Simulation summary

Within r2SCAN meta-GGA, Hf3Ti3CoTe2 [P-62m] is found to have a zz component of the Te electric-field-gradient tensor in its principal axis system of -9.42 ×10²¹ V/m² and an asymmetry parameter of the electric field gradient at Te of 0.00.
Within r2SCAN+rVV10, Ba2Sr2BiSbO [I4mm, #107] is found to have a zz component of the O electric-field-gradient tensor in its principal axis system of 2.41 ×10²¹ V/m², an asymmetry parameter of the electric field gradient at O of 0.00, an absolute value of the nuclear quadrupole coupling constant of oxygen of 1.49 MHz and a highest nuclear quadrupole resonance frequency of oxygen of 0.447 MHz.